DFT results

According to vdW-DF-cx, a neutral vacancy on the Al sublattice (V_Al) (site 1 of 2) in AlInScN3 (P3m1) (36-atom host supercell) (remark: doubtful) has a net spin moment of the cell of 0.046 μB and a largest spin moment on one atom of 0.255 μB.
According to HSE06, Cu5PdY6(010) surface (Cmmm) (21.8 Å thin film) has a density of states within about 0.2 eV of the Fermi level of 0.571 states/eV per atom.
At the HSE06 level, Te replacing S (Te_S) in PdAsS (P213) (1 in every 8 substituted) shows a substitution energy of 0.51 eV.
At the N12 level, Cr3Si-type PtTi3 shows a density of states within about 0.4 eV of the Fermi level of 1.260 states/eV per atom.
According to HSE06, a neutral Mg antisite on the Al site (Mg_Al) in Al2Pd4Mg3 (P-3m1) (36-atom host supercell, chemical potentials taken from the elemental phases) (remark: doubtful: it includes the strain energy of another functional's geometry) has a formation energy of 0.41 eV.
According to mBEEF, Mg substituting for Ca (next to 8 Au, 4 Bi and 2 Ca) in Ca2Au3Bi (P6/mmm) (25% Mg) (remark: doubtful) has a density of states within about 0.4 eV of the Fermi level of 0.303 states/eV per atom.
According to r2SCAN+D3(BJ)-ATM, a neutral Hf vacancy (4-fold site) in ScHf2NbO8 (I-4) (24-atom cell, from the pure elements) has a formation energy of 17.06 eV.
At the PBEsol level, the (11-20) surface of ScCuSe2 (P3m1) (11.7 Å film) shows a surface energy of 0.59 J/m².
According to N12, a thin film exposing the (001) face of SnPd2Ca (approximately 11 Å thick, indexed in the ordered unit cell, with Mg on the outermost Ca sites) has a work function of 3.69 eV.
At the LDA level, NiMnCaP2 (I-4m2) shows a formation energy of -0.94 eV per atom.
At the r2SCAN level, ordered SiS0.5Se1.5 (C2/m) (remark: doubtful: it includes the strain energy of another functional's geometry) shows a formation energy of -0.57 eV per atom.
At the r2SCAN+rVV10 level, Pb replacing Ga (Pb_Ga) (site 2 of 4) in Ga4In2P5As (P3m1) (1 in every 16 substituted) shows a substitution energy of 2.04 eV.
At the HSE06 level, a thin film exposing the (11-20) face of GaZnAg (around 9 angstroms thick, outermost silver swapped out for copper) (remark: doubtful) shows a work function of 4.26 eV.
At the r2SCAN+rVV10 level, CuTlSe (P4/nmm) shows a volume of 22.4 Å³ per atom.
According to r2SCAN+rVV10, Cl replacing N (Cl_N) (site 1 of 4) in Ti6ZrN7 (I4/mmm) (Cl doping level: 14.3%) has a density of states within about 0.4 eV of the Fermi level of 0.434 states/eV per atom.
At the PBEsol+D3(BJ) level, ordered BiInS0.5Te2.5 (P2/m) shows a density of states within about 0.4 eV of the Fermi level of 0.413 states/eV per atom.
At the LDA level, an isolated sheet of SnMn2S6 (C2/m) (2L) shows a magnetic moment of 0.67 μB per atom.
According to r2SCAN+D3(BJ)-ATM, a neutral Se-on-S antisite (site 2 of 5) in a sheet of Hf2TiS5Se (27-atom cell, from the pure elements) has a formation energy of 0.50 eV.
According to HSE06, Y4CNS2 (P2/m) has a density of states within about 0.4 eV of the Fermi level of 0.203 states/eV per atom.
At the PBEsol level, Fe4RuV5 (P4/mmm) shows a volume of 11.8 Å³ per atom.
At the PET-OMat-S (machine-learned potential) level, Cd replacing Ni (Cd_Ni) (4-fold site) in Ni2Co3CuS8 (R3m) (1 in every 4 substituted) shows a substitution energy of 0.48 eV.
At the r2SCAN level, Mg3MnO4 (I4/mmm) (remark: not the ground state) shows a formation energy of -2.67 eV per atom.
At the AM05 level, Cu4Ca3Si2(010) surface (C2/m) (4.0 Å thin film) (remark: doubtful: it includes the strain energy of another functional's geometry) shows a surface energy of 1.21 J/m².
According to PBEsol, Ga substituting for Ir in Nb3Ir (Pm-3n) (1 in 8) has a density of states within about 0.4 eV of the Fermi level of 0.792 states/eV per atom.
According to r2SCAN+SOC, Zn replacing Ta (Zn_Ta) in tantalum disulfide (R-3m) (Zn doping level: 12.5%) (remark: doubtful) has a density of states within about 0.4 eV of the Fermi level of 0.357 states/eV per atom.
At the HSE06 level, AuFeSr2O6(11-20) surface (R-3) (5.6 Å thin film) (remark: not the ground state) shows an electron affinity of 5.32 eV.
At the HSE06 level, Ca replacing Cu (Ca_Cu) in CuAu I (1 in every 16 substituted) shows a substitution energy of -0.55 eV.
At the r2SCAN level, Sb replacing Te (Sb_Te) (site 1 of 3) in Hg6SSe2Te3 (P1) (1 in every 9 substituted) shows a substitution energy of 0.97 eV.
At the HSE06 level, a neutral C vacancy (site 2 of 3) in Ti6Cr2C3N5 (P1) (32-atom cell, from the pure elements) (remark: doubtful: it includes the strain energy of another functional's geometry) shows a formation energy of 1.14 eV.
At the LDA level, the (110) surface of YScN2 (I41/amd) (13.3 Å film) shows an ionization energy of 3.45 eV.
At the vdW-DF2 level, ordered Na2AlScTe1.5Se2.5 (Cm) shows a hole mass (harmonic mean over directions) of 0.336 m_e.
According to PBEsol, ordered In0.75Ga0.25Te(11-20) surface (R-3m) (8.6 Å thin film) has a density of states within about 0.2 eV of the Fermi level of 0.362 states/eV per atom.